Calculated properties

With HSE, we obtain for Pt on Ga's site in zinc-blende GaAs in F-43m (charge -2, spin 1/2, about Cs symmetry, nucleus: As with 1 Pt at 2.42 Å and 3 Ga at 2.43 to 2.44 Å, 2.42 Å from the atom with the most spin) (remark: the isotropic part lacks core polarization; in a test radical the isotropic part was over 25% off the all-electron value) a ⁷⁵As isotropic hfcc of 457 MHz and a ⁷⁵As anisotropic HFCC (A∥ − A_iso)/2 of 45.0 MHz.